Simulation summary

formula	symmetry	method	remark	energy of formation [eV/atom]
TiRuRhZn	F-43m	r²SCAN+SOC	-	-0.62
ScIrCoIn	F-43m	PBEsol	-	-0.45
Bi2S2Se	R-3m	r²SCAN+D4	-	-0.45
BeCdSn2As4	I-42m	MACE-MPA-0 (machine-learned potential)	-	-0.14
ScTiIrNi	F-43m	LDA	doubtful: it includes the strain energy of another functional's geometry	-0.69
Mg2SiGeO6	C2/m	PBEsol	-	-2.38
BaSr2Pd2	Cmc2_1	r2SCAN	-	-0.50
VCo5	Cmmm	LDA	doubtful: it includes the strain energy of another functional's geometry	-0.12
MgHgZn6SeSTe6	Cm	PBEsol	-	-0.49
TiRuSi	P-62m	r2SCAN	-	-0.89
perovskite lanthanum indium oxide	-	PBEsol+D3	doubtful: it includes the strain energy of another functional's geometry	-2.68
Sr2AuN	R3m	optB88-vdW	doubtful: it includes the strain energy of another functional's geometry	-0.97
HfTi2SiO8	Cmm2	PBEsol	-	-3.06
Au4Ag2Cd3	C2/m	BEEF-vdW	-	-0.10
Co2NiPtB4	Cm	HSE06	-	-0.05
Au3Sn2Sb	C2/c	r²SCAN+D3(BJ)-ATM	doubtful: it includes the strain energy of another functional's geometry	-0.05